LuAgF4 (P4/mmm) | HSE06 hybrid DFT | strong-absorption edge at α = 10 × 10⁴ cm⁻¹: 7.552 eV | 589 nm reflectivity: 4.288 % | index of refraction n for 589 nm light: 1.522 | imaginary part of the refractive index at 589 nm: 0.000 | index of refraction n for 193 nm light: 1.668 | imaginary part of the refractive index at 193 nm: 0.026
Er2SbO2 (I4/mmm) | HSE06 hybrid DFT | atomic volume: 19 Å^3/atom
NaLi2Sb (R3m) | DFT (PBEsol) | min. optical phonon freq. at Γ (imag. as negative): 101.7 1/cm | κ_L,c(300 K): 1.212 W/m-K
AlLa2Y (P4mm) | MACE-MPA-0 (machine-learned potential) (remark: without LO-TO splitting) | highest Γ-point phonon frequency: 212 1/cm